First-principles data

GW (G₀W₀@PBE) gives SnO (space group Pmn21) a calculated electronic band gap of 2.13 eV. Experiment gives SnO (P4/nmm) a band gap of 0.7 eV. SevenNet-l3i5 (machine-learned potential) gives tetragonal SrSnO3 ((100)-plane biaxial strain: -3%) an energy relative to the unstrained structure of 22.73 meV/atom and an average in-plane stress (tensile positive) of -9.279 GPa. GFN1-xTB (tight binding) gives W3MoS6Se2 (space group P3m1) (+3% uniaxial strain along [11-20]) an average electron effective mass of 0.83 m_0. vdW-DF-cx predicts that MoSSe (space group P-3m1) (remark: doubtful: it includes the strain energy of another functional's geometry) has an enthalpy of formation of -0.88 eV/atom. PBEsol predicts that ZrTaNbVC4 (space group R3m) (+1% biaxial strain in the (0001) plane) has a volume of 11.0 Å3/atom. TPSS gives CsHgAs3O6 (space group R3) (+1% biaxial strain in the (0001) plane) a hole effective mass (harmonic mean over directions) of 0.951 m_0. GFN1-xTB (tight binding) gives SiGe (space group Imm2) an isotropic shear modulus μ (Hill approximation) of 39.22 GPa, a Young's modulus (Voigt–Reuss–Hill average) of 100.7 GPa, a ν_H of 0.283, a Vickers hardness (empirical model) of 5.922 GPa and a v_L (polycrystal) of 5.985 km/s. PBEsol predicts that orthorhombic Mo2C has a volume of 12.2 Å3/atom. PET-OMat-S (machine-learned potential) predicts that LiCo3C (space group Pm-3m) (remark: without LO-TO splitting) has a highest phonon wavenumber at q = 0 (without LO–TO splitting) of 645 cm⁻¹. PBE gives Ti7C3N4 (space group I4mm) (under an applied pressure of 4.5 GPa) a calculated electronic band gap of 0.00 eV. SCAN gives CdMnTe2 (space group I-42d) (under an applied pressure of 1.5 GPa) a total magnetic moment per atom of 1.25 Bohr magnetons per atom. rev-vdW-DF2 gives In6Sb5N (space group P31m) (-3.6% biaxial strain in the (0001) plane) a D(E) averaged from about 0.4 eV below to about 0.4 eV above E_F of 0.143 states/eV per atom.